First-principles data

O-vacancy defect in an a-Sn-Zn-O film composition of Sn:Zn = 1:1 (atomic); DFT-r2SCAN (remark: a learned potential made the glass; probably too shallow; leaves out levels buried in the valence band; some of its traps are shallow in r2SCAN, and may ionise in a larger cell); standard deviation over sites of the occupied Kohn-Sham defect level, charge 0 0.35 eV
interstitial H in non-crystalline Sn-Zn oxide of metal ratio Sn:Zn = 2:1; DD-PBE0 (remark: a learned potential made the glass; not checked against measurements; leaves out levels buried in the valence band; some of its traps are shallow in r2SCAN, and may ionise in a larger cell); standard deviation over sites of the occupied Kohn-Sham defect level, charge -1, hydroxyl beside two trapped electrons 0.65 eV
O-vacancy defect in an a-In-Hf-O film composition of In:Hf = 5:1 (atomic); HISS (remark: a learned potential made the glass; leaves out levels buried in the valence band; some of its traps are shallow in r2SCAN, and may ionise in a larger cell); standard deviation over sites of the occupied Kohn-Sham defect level, charge 0 0.56 eV
an O vacancy holding one H in amorphous In-La oxide (In:La = 5:1); HISS (remark: a learned potential made the glass; not checked against measurements; leaves out levels buried in the valence band; some of its traps are shallow in r2SCAN, and may ionise in a larger cell); standard deviation over sites of the occupied Kohn-Sham defect level, charge -1 0.59 eV
O vacancy capturing one H in amorphous Ga-Zn-O (Ga:Zn = 5:1); HISS (remark: a learned potential made the glass; not checked against measurements; leaves out levels buried in the valence band); standard deviation over sites of the occupied Kohn-Sham defect level, charge -1 0.27 eV